Simulation summary

## LaMoO3 (Pnma, orthorhombic), temperature: 300
r2SCAN+U results
four-phonon contribution to the total scattering rate of heat-carrying phonons at room temperature (BTE, r2SCAN+U): 7.7 %
Λ50 (r2SCAN+U phonon BTE, 300 K): 43.9 nm